First-principles data

Q: What does LAK give for HfSnS2Se2 (space group Pm) (remark: doubtful: it includes the strain energy of another functional's geometry)?
A: The ΔHf is -0.97 eV atom⁻¹.

Task: estimate the r2SCAN meta-GGA result for NbNH (space group Pmn21).
Answer: ΔHf -0.61 eV atom⁻¹